Calculated properties

Q: What does GGA-PBEsol give for rhombohedral CaHOF [R3m, #160]?
A: The static dielectric constant is 5.7.

Q: What does r2SCAN meta-GGA give for trigonal Ta₂K₃PO₉ [P-3m1, #164]?
A: The static dielectric constant is 63.8.

Task: estimate the r2SCAN meta-GGA result for monoclinic AuLaS₂O [P2₁, #4].
Answer: static dielectric constant 12.3

Q: What does r2SCAN meta-GGA give for YNbO4 [P2/c]?
A: The static dielectric constant is 16.6.